Computed values

crystal  space group  case  method  remark  total magnetization of the cell [μB]  maximum local spin moment [μB]
Sc$_{3}$PdAg$_{3}$O$_{8}$  C2/m  substitutional Hg on the Ag site ($\mathrm{Hg_{Ag}}$) (site 2 of 2), 1-in-6 replacement  r²SCAN+D3(BJ)  -  1  0.316
spinel MnO$_{2}$  -  neutral vacancy on the Mn sublattice ($\mathrm{V_{Mn}}$), calculated in a cell of 24 atoms  LDA  not the ground state  17  2.874
Cs$_{2}$ZnSi  Cmcm  neutral vacancy on the Si sublattice ($\mathrm{V_{Si}}$), calculated in a cell of 32 atoms  r²SCAN+D4  -  1.991  0.067
LiFeSiO$_{4}$  Pc  neutral vacancy on the O sublattice ($\mathrm{V_{O}}$) (site 2 of 4), calculated in a cell of 28 atoms  WC  doubtful: the moment doesn't fit the electron count, so bands are partly filled on this k-mesh  19.85  3.984
Pb$_{2}$TiSnO$_{6}$  R3  substitutional Bi on the Pb site ($\mathrm{Bi_{Pb}}$) (site 2 of 2), 1-in-8 replacement  PBEsol  doubtful: the moment doesn't fit the electron count, so bands are partly filled on this k-mesh  0.778  0.116
BaRuO4F  C2/m  neutral F vacancy, 28-atom cell  r²SCAN+rVV10  -  5  0.564
KInH  R$\bar{3}$m  neutral vacancy on the K sublattice ($\mathrm{V_{K}}$), calculated in a cell of 24 atoms  LAK  doubtful: the moment doesn't fit the electron count, so bands are partly filled on this k-mesh  0.556  0.051
RbKNaSb  F-43m  Sn substituting for Sb, 1 in 8  r2SCAN  -  1  0.448